{"formula": "Sn2InBi3Se8", "sg": "C2/m", "case": "for T = 300 K", "xc": "r2SCAN+rVV10", "cubic anharmonicity of the forces at classical thermal amplitudes as a percentage of the harmonic term": 21, "percent of heat-carrying phonon scattering due to four-phonon processes": 11, "percentage of lattice thermal conductivity from wave-like tunnelling": 21}
{"formula": "kagome FeSn", "sg": "P6/mmm", "case": "at 600 K", "xc": "r2SCAN", "cubic anharmonicity of the forces at classical thermal amplitudes as a percentage of the harmonic term": 23, "percent of heat-carrying phonon scattering due to four-phonon processes": 17, "percentage of lattice thermal conductivity from wave-like tunnelling": 5}
{"formula": "ZrBa4N4", "sg": "P-1", "case": "for T = 300 K", "xc": "r2SCAN", "cubic anharmonicity of the forces at classical thermal amplitudes as a percentage of the harmonic term": 16, "percent of heat-carrying phonon scattering due to four-phonon processes": 21, "percentage of lattice thermal conductivity from wave-like tunnelling": 38}
{"formula": "Sr4TeSe3", "sg": "P2/c", "case": "for T = 300 K", "xc": "r2SCAN+rVV10", "cubic anharmonicity of the forces at classical thermal amplitudes as a percentage of the harmonic term": 18, "percent of heat-carrying phonon scattering due to four-phonon processes": 11}
{"formula": "CuRuF6", "sg": "P-1", "case": "at 300 K", "xc": "r2SCAN", "cubic anharmonicity of the forces at classical thermal amplitudes as a percentage of the harmonic term": 19, "percent of heat-carrying phonon scattering due to four-phonon processes": 13, "percentage of lattice thermal conductivity from wave-like tunnelling": 5}
{"formula": "La2SrSe4", "sg": "Fd-3m", "case": "for T = 600 K", "xc": "r2SCAN+rVV10", "cubic anharmonicity of the forces at classical thermal amplitudes as a percentage of the harmonic term": 30, "percent of heat-carrying phonon scattering due to four-phonon processes": 20, "percentage of lattice thermal conductivity from wave-like tunnelling": 21}
{"formula": "Ru2GaSr6O12", "sg": "C2/m", "case": "for T = 600 K", "xc": "r2SCAN", "cubic anharmonicity of the forces at classical thermal amplitudes as a percentage of the harmonic term": 23, "percent of heat-carrying phonon scattering due to four-phonon processes": 19}
{"formula": "SrBaSi4", "sg": "Pnma", "case": "for T = 300 K", "xc": "r2SCAN", "cubic anharmonicity of the forces at classical thermal amplitudes as a percentage of the harmonic term": 20, "percent of heat-carrying phonon scattering due to four-phonon processes": 9, "percentage of lattice thermal conductivity from wave-like tunnelling": 13}
{"formula": "gallogermanate bromide sodalite (Ga3Na4Ge3O12Br)", "case": "for T = 300 K", "xc": "r2SCAN", "cubic anharmonicity of the forces at classical thermal amplitudes as a percentage of the harmonic term": 17, "percent of heat-carrying phonon scattering due to four-phonon processes": 14, "percentage of lattice thermal conductivity from wave-like tunnelling": 13}
{"formula": "rock-salt ZrC", "sg": "Fm-3m", "case": "at 300 K", "xc": "r2SCAN", "cubic anharmonicity of the forces at classical thermal amplitudes as a percentage of the harmonic term": 10, "percent of heat-carrying phonon scattering due to four-phonon processes": 4, "percentage of lattice thermal conductivity from wave-like tunnelling": 0.00}
{"formula": "Ta4K2O11", "sg": "R-3c", "case": "for T = 300 K", "xc": "r2SCAN", "cubic anharmonicity of the forces at classical thermal amplitudes as a percentage of the harmonic term": 13, "percent of heat-carrying phonon scattering due to four-phonon processes": 23, "percentage of lattice thermal conductivity from wave-like tunnelling": 34}
{"formula": "In2Zn5S8", "sg": "I-4m2", "case": "for T = 600 K", "xc": "r2SCAN", "cubic anharmonicity of the forces at classical thermal amplitudes as a percentage of the harmonic term": 28, "percent of heat-carrying phonon scattering due to four-phonon processes": 18, "percentage of lattice thermal conductivity from wave-like tunnelling": 5}
{"formula": "spinel Co2SiO4", "case": "for T = 300 K", "xc": "r2SCAN+U", "cubic anharmonicity of the forces at classical thermal amplitudes as a percentage of the harmonic term": 15, "percent of heat-carrying phonon scattering due to four-phonon processes": 5, "percentage of lattice thermal conductivity from wave-like tunnelling": 3}
{"formula": "HfLaSbO6", "sg": "P312", "case": "for T = 300 K", "xc": "r2SCAN", "cubic anharmonicity of the forces at classical thermal amplitudes as a percentage of the harmonic term": 15, "percent of heat-carrying phonon scattering due to four-phonon processes": 4, "percentage of lattice thermal conductivity from wave-like tunnelling": 3}
{"formula": "Ca2CuO3", "sg": "Immm", "case": "at 300 K", "xc": "r2SCAN", "cubic anharmonicity of the forces at classical thermal amplitudes as a percentage of the harmonic term": 16, "percent of heat-carrying phonon scattering due to four-phonon processes": 8, "percentage of lattice thermal conductivity from wave-like tunnelling": 3}
{"formula": "HfLa2O5", "sg": "Pnma", "case": "for T = 300 K", "xc": "r2SCAN", "cubic anharmonicity of the forces at classical thermal amplitudes as a percentage of the harmonic term": 14, "percent of heat-carrying phonon scattering due to four-phonon processes": 4, "percentage of lattice thermal conductivity from wave-like tunnelling": 8}
{"formula": "CaLa4Si3O13", "sg": "P63", "case": "at 300 K", "xc": "r2SCAN", "cubic anharmonicity of the forces at classical thermal amplitudes as a percentage of the harmonic term": 14, "percent of heat-carrying phonon scattering due to four-phonon processes": 18, "percentage of lattice thermal conductivity from wave-like tunnelling": 29}
{"formula": "rhombohedral BiFeO3", "sg": "R3c", "case": "at 300 K", "xc": "r2SCAN+U", "cubic anharmonicity of the forces at classical thermal amplitudes as a percentage of the harmonic term": 15, "percent of heat-carrying phonon scattering due to four-phonon processes": 15, "percentage of lattice thermal conductivity from wave-like tunnelling": 14}
{"formula": "cuspidine-type Ga2Gd4O9", "case": "for T = 300 K", "xc": "r2SCAN", "cubic anharmonicity of the forces at classical thermal amplitudes as a percentage of the harmonic term": 15, "percent of heat-carrying phonon scattering due to four-phonon processes": 6, "percentage of lattice thermal conductivity from wave-like tunnelling": 20}
{"formula": "AlGaBaSe4", "sg": "P4/nbm", "case": "for T = 600 K", "xc": "r2SCAN+rVV10", "cubic anharmonicity of the forces at classical thermal amplitudes as a percentage of the harmonic term": 25, "percent of heat-carrying phonon scattering due to four-phonon processes": 13, "percentage of lattice thermal conductivity from wave-like tunnelling": 9}
{"formula": "TiRu2Si", "sg": "Fm-3m", "case": "for T = 300 K", "xc": "r2SCAN", "cubic anharmonicity of the forces at classical thermal amplitudes as a percentage of the harmonic term": 10, "percent of heat-carrying phonon scattering due to four-phonon processes": 5, "percentage of lattice thermal conductivity from wave-like tunnelling": 1}
{"formula": "AgFeC2O6", "sg": "R-3", "case": "for T = 300 K", "xc": "r2SCAN+U", "cubic anharmonicity of the forces at classical thermal amplitudes as a percentage of the harmonic term": 14, "percent of heat-carrying phonon scattering due to four-phonon processes": 15, "percentage of lattice thermal conductivity from wave-like tunnelling": 7}
{"formula": "MnSr3N3", "sg": "Cmcm", "case": "for T = 600 K", "xc": "r2SCAN", "cubic anharmonicity of the forces at classical thermal amplitudes as a percentage of the harmonic term": 23, "percent of heat-carrying phonon scattering due to four-phonon processes": 19, "percentage of lattice thermal conductivity from wave-like tunnelling": 15}
{"formula": "MgCaK2Sb2", "sg": "P-4m2", "case": "for T = 300 K", "xc": "r2SCAN+rVV10", "cubic anharmonicity of the forces at classical thermal amplitudes as a percentage of the harmonic term": 20, "percent of heat-carrying phonon scattering due to four-phonon processes": 11, "percentage of lattice thermal conductivity from wave-like tunnelling": 3}